Relaxed structures from a DFT study of the gas-phase protolysis Ni(Me-amd)2 + HI → Ni(Me-amd)I + HMe-amd; HMe-amd: N,N'-dimethylacetamidine, Me-amd: N,N'-dimethylacetamidinate

They can include metastable forms and fragments. Learned potentials proposed many of the starting structures.

A free molecule (4 C, 9 H, 1 I, 2 N and 1 Ni atoms, triplet), relaxed in ωB97X-D3(BJ):
17
pbc="F F F"
Ni -0.213 0.475 -2.169
C -2.389 -0.458 0.134
H -2.686 0.231 0.945
H -2.368 -1.484 0.542
H -3.172 -0.423 -0.635
N -1.131 -0.083 -0.468
C 0.02 -0.025 0.152
C 0.27 -0.33 1.601
H 0.997 -1.151 1.69
H -0.652 -0.613 2.123
H 0.706 0.55 2.098
N 0.997 0.355 -0.701
C 2.375 0.499 -0.294
H 2.804 -0.45 0.076
H 2.974 0.82 -1.157
H 2.5 1.259 0.499
I -1.032 0.827 -4.436

A free molecule (4 C, 9 H, 1 I, 2 N and 1 Ni atoms, singlet), relaxed in ωB97X-D3(BJ):
17
pbc="F F F"
Ni -0.188 0.453 -2.065
C -2.322 -0.514 -0.025
H -2.583 0.391 0.552
H -2.436 -1.394 0.631
H -3.047 -0.614 -0.844
N -0.993 -0.455 -0.59
C 0.124 -0.313 0.105
C 0.25 -0.404 1.597
H 1.173 -0.933 1.873
H -0.61 -0.921 2.041
H 0.306 0.611 2.023
N 1.117 0.004 -0.726
C 2.378 0.537 -0.257
H 2.883 -0.17 0.423
H 3.044 0.7 -1.115
H 2.265 1.501 0.274
I -1.361 1.52 -3.897

The products' complex (8 C, 19 H, 1 I, 4 N and 1 Ni atoms, singlet), relaxed in ωB97X-D3(BJ):
33
pbc="F F F"
Ni -0.293 -0.365 -1.048
C -3.216 -0.53 -2.102
H -3.844 0.092 -2.764
H -2.99 -1.467 -2.626
H -3.803 -0.786 -1.201
N -1.972 0.134 -1.791
C -1.885 1.285 -1.154
C -3.035 2.161 -0.743
H -2.776 3.222 -0.865
H -3.265 1.992 0.322
H -3.936 1.94 -1.33
N -0.605 1.517 -0.847
C -0.235 2.442 0.2
H -0.608 3.461 -0.008
H -0.603 2.142 1.2
H 0.862 2.502 0.256
C 2.445 0.291 -1.114
H 3.116 -0.442 -1.591
H 1.912 0.831 -1.908
H 3.051 1.027 -0.56
N 1.453 -0.368 -0.272
C 1.768 -0.899 0.862
C 3.161 -0.919 1.432
H 3.159 -0.541 2.465
H 3.858 -0.32 0.838
H 3.53 -1.956 1.456
N 0.793 -1.481 1.61
C 1.067 -2.425 2.68
H 1.596 -3.328 2.326
H 0.107 -2.741 3.109
H 1.654 -1.959 3.483
I -0.427 -2.833 -1.386
H -0.042 -1.68 1.069

The products' complex (8 C, 19 H, 1 I, 4 N and 1 Ni atoms, singlet), relaxed in ωB97X-D3(BJ):
33
pbc="F F F"
Ni -0.19 -0.123 -0.07
C -2.537 0.299 1.898
H -2.152 -0.391 2.664
H -2.236 1.323 2.185
H -3.638 0.232 1.925
N -2.007 -0.088 0.607
C -2.327 0.586 -0.494
C -3.388 1.642 -0.569
H -3.77 1.762 -1.591
H -2.933 2.596 -0.254
H -4.225 1.421 0.107
N -1.464 0.309 -1.47
C -1.333 1.182 -2.617
H -2.276 1.251 -3.188
H -1.016 2.202 -2.336
H -0.574 0.768 -3.298
C 2.295 -0.27 -2.057
H 3.343 -0.603 -2.077
H 1.732 -0.774 -2.856
H 2.254 0.815 -2.242
N 1.631 -0.514 -0.799
C 2.161 -0.914 0.28
C 3.57 -1.33 0.562
H 3.586 -2.314 1.055
H 4.023 -0.601 1.254
H 4.179 -1.382 -0.348
N 1.192 -0.838 1.345
C 1.075 -1.966 2.269
H 0.86 -2.884 1.702
H 0.227 -1.774 2.939
H 1.981 -2.12 2.88
I 0.656 2.43 0.778
H 1.306 0.068 1.816
